First-principles data

amorphous SiO2 with 4.1 F per nm², C atom (bonded to H, N and C; one of 2 alike) of intact adsorbed pyridine, coverage 0.69 per nm²
functional: r²SCAN ΔSCF on r²SCAN+rVV10 geometries
remark: its lab check passed, but had no case like this; one small patch, and a learned potential made the glass; the surface is metastable, as it has a lower form
C 1s binding energy (referenced to the vacuum level of the adsorbate-free surface, calibrated to one measured line): 292.22 eV